Simulation summary

compound, space group, method, result
Na₂YSbO, P4/mmm, r²SCAN, theoretical energy band gap 0.00 eV
thallium indium selenide (Tl₃InSe₄), I-42m, r2SCAN+rVV10, net magnetic moment μ 0.00 Bohr magnetons per atom
zinc gallium tin arsenide (ZnGaSnAs₃), C222₁, r2SCAN+rVV10, mean sound velocity (Debye average) 2.94 km s⁻¹; maximum sound velocity over all directions 4.97 km s⁻¹; speed of the slowest acoustic mode in its slowest direction 2.18 km s⁻¹; acoustic impedance Z (polycrystal) 25.6 MRayl; amorphous limit of the lattice thermal conductivity at 300 K from the Cahill model 0.62 W m-1 K-1
GaSbTe, Pnma, r²SCAN, elastic shear modulus 10 GPa; E-modulus 24 GPa